DFT results

Formula & Space group & System & Theory & Remark & Result \\
\hline
Mg2EuAs2 & #164 & - & PBEsol & - & spin polarization near E_F 98.54 %; maximum atom-resolved spin moment 6.817 μ_B \\
YZn2Ga2 & #139 & 4.5 GPa & PBEsol & without LO-TO splitting & top zone-centre optical mode 286 cm^-1 \\